Calculated properties

* MgZn2S3 in Cmc21, bands: hse06, direction: fastest, kelvin: 300, field: 100, length: 50: ensemble Monte Carlo (on r2SCAN's valleys corrected by HSE06) mean velocity of electrons over their first 50 nm at 100 kV/cm 1.75 10⁷ cm/s, electron mobility along the field by Monte Carlo 380 cm²/(V s)